DFT results

Within rev-vdW-DF2, a single Mo atom adsorbed on Mo(110) with 10.7 preadsorbed F atoms per nm² (in-plane cell area 1.12 nm²) (remark: this method missed its lab check on clean surfaces; the layer rearranges into a higher form than its reference, and a lower one may exist; the layer has a lower arrangement that the search missed) is found to have a formation energy referenced to solid Mo of 1.57 eV and a change in adsorption energy relative to the clean surface (positive = weaker binding) of 0.45 eV.
Within RPBE//rev-vdW-DF2, CH3CH2CO(ads) on Co(0001) (remark: the same calculation in rev-vdW-DF2 missed its lab check) is found to have a ΔE_form with CH4, H2O and H2 gases as the energy reference of 3.62 eV.